Computed values

alpha-Ga2O3 (R-3c), N on O's site, charge +5, N relaxed off the site, like an interstitial beside a vacancy; HSE06 hybrid DFT (remark: its small supercell probably lowers the symmetry); on-site force constant of N along the softest direction: 5.7 eV/Å²; on-site force constant of N along the intermediate principal axis: 56.3 eV/Å²; maximum principal value of the onsite force-constant tensor Φ$_{ii}$ of the nitrogen atom: 61.4 eV/Å²
monoclinic HfO2 (P21/c), N on O's site, threefold O site, charge +4, 1 unpaired electron, N relaxed off the site, like an interstitial beside a vacancy; DFT (PBEsol); on-site force constant of N along the softest direction: 7.0 eV/Å²; on-site force constant of N along the intermediate principal axis: 29.5 eV/Å²; maximum principal value of the onsite force-constant tensor Φ$_{ii}$ of the nitrogen atom: 36.2 eV/Å²